formula & symmetry & system & method & remark & compression modulus [GPa] & expt. \\
\hline
Ti$_{2}$V$_{2}$C$_{3}$ & C2/m & - & PET-MAD-S 1.6 (machine-learned potential) & - & 176 & - \\
Mg$_{7}$Tl & P$\bar{6}$m2 & - & MACE-MPA-0 (machine-learned potential) & - & 35 & - \\
Hf2ReMn3 & R-3m & - & MACE-MPA-0 (machine-learned potential) & - & 196 & - \\
PbO (lead(II) oxide) & Fm$\bar{3}$m & - & DFT-LDA & - & 108 & PbO (massicot, Pbcm): bulk modulus = 23 GPa (compression) \\
TiCr$_{2}$Ag$_{9}$ & P4/mmm & in the unit cell of TiCr$_{2}$Pt$_{9}$ & r²SCAN & - & 208 & - \\
RhSbTe & Pmn2$_{1}$ & - & MACE-MPA-0 (machine-learned potential) & - & 100 & - \\
Nb$_{3}$WAl$_{2}$C$_{2}$ & P3m1 & - & PET-OMat-S (machine-learned potential) & - & 172 & - \\
ordered NaGaAs$_{0.75}$P$_{0.25}$ & P1 & - & PET-OMAD-S (machine-learned potential) & - & 35 & - \\
Cu$_{9}$ZnGa$_{2}$ & P4/mmm & - & PET-OMat-S (machine-learned potential) & - & 119 & - \\
MgRuCo$_{2}$C & P4/mmm & - & SevenNet-0 (machine-learned potential) & - & 166 & - \\
MnFe$_{3}$PtNi & Pmm2 & - & PET-OMat-S (machine-learned potential) & - & 128 & - \\
Ti$_{6}$IrCu & Pm$\bar{3}$ & - & SevenNet-l3i5 (machine-learned potential) & - & 136 & - \\
Zr$_{6}$Ge$_{2}$N & P$\bar{3}$1m & - & GGA-PBEsol & - & 103 & - \\
YWP3 & Cmcm & - & SevenNet-l3i5 (machine-learned potential) & doubtful: it relaxed to a cell whose proportions differ from the given one's by over 8% & 79 & - \\
ordered Hf$_{0.5}$Ti$_{0.5}$PdGe$_{2}$ & P4mm & - & MACE-MPA-0 (machine-learned potential) & - & 125 & - \\
NaTaO$_{2}$ & P6$_{3}$/mmc & - & GGA-PBEsol & - & 166 & - \\
PbSn$_{4}$O$_{9}$ & C2 & - & MACE-MPA-0 (machine-learned potential) & doubtful: the cell is unstable against strain in DFT & 75 & - \\
SnHg2STe2 & P3m1 & - & r²SCAN & - & 34 & - \\
Cs2NaFeBr6 & Fm-3m & - & PET-OMat-S (machine-learned potential) & not the ground state & 18 & - \\
YSc$_{2}$Ge$_{4}$ & Immm & - & PET-OMat-S (machine-learned potential) & - & 75 & - \\
Zr$_{4}$GaSiC$_{2}$ & P$\bar{6}$m2 & - & SevenNet-l3i5 (machine-learned potential) & - & 137 & - \\
B$_{4}$As$_{3}$N & P$\bar{4}$3m & - & MACE-MPA-0 (machine-learned potential) & - & 164 & - \\
BeMgGe$_{2}$As$_{4}$ & I$\bar{4}$2m & - & PET-MAD-S 1.6 (machine-learned potential) & - & 63 & - \\
MnGeCl$_{4}$ & C2/m & - & r2SCAN+rVV10 & - & 23 & - \\